Calculated properties

* Ba2TiNbS6 [R-3m, #166]: DFT (r2SCAN) Ti–S nearest-neighbor distance 2.39 Å, Nb–S nearest-neighbor distance 2.44 Å, Ba–S nearest-neighbor distance 3.39 Å
* C18H20N2NiO4 [P-1, #2]: r2SCAN+rVV10 effective mass of holes in the a direction 1.7 m_0
* Cd3Zn2TeSe4 [Imm2, #44]: r2SCAN+rVV10 second-order elastic constant C44 27.2 GPa, second-order elastic constant C55 25.9 GPa, second-order elastic constant C66 11.4 GPa
* La2GeAs [Cmcm, #63]: r2SCAN+rVV10 Drude plasma frequency 2.21 eV, RMS Fermi velocity 3.59 ×10⁵ m/s, ρ·λ 36.9 ×10⁻¹⁶ Ω m², min. plasma freq. 1.81 eV, ħω_p (max) 2.80 eV, ρλ product along the best axis 22.4 ×10⁻¹⁶ Ω m²
* Sc2HfRh9 [P4/mmm, #123]: DFT (r2SCAN) electric field gradient V_zz at Sc 0.08 ×10²¹ V/m², Sc quadrupolar asymmetry parameter η_Q 0.00, magnitude of C_Q(Sc) 0.436 MHz, position of the highest-frequency peak in the scandium NQR spectrum 0.093 MHz, electric field gradient V_zz at Hf -0.67 ×10²¹ V/m², Hf quadrupolar asymmetry parameter η_Q 0.00
* Ca2CdBiP [Cmc21]: r2SCAN+rVV10 formation enthalpy -0.94 eV/atom
* AuSnS2 [R-3m, #166]: r2SCAN+rVV10 formation enthalpy -0.22 eV/atom
* Ti6GaSi [P-6m2]: DFT (r2SCAN) (remark: metallic, and in good metals electrons carry most of the heat) bulk-to-shear modulus ratio 3.44, longitudinal wave speed c_L 6.05 km s⁻¹, S-wave velocity V_S 2.77 km s⁻¹, average elastic wave velocity v_m 3.12 km s⁻¹, Θ_D 370 K, minimum lattice thermal conductivity κ_min 1.0 W/m·K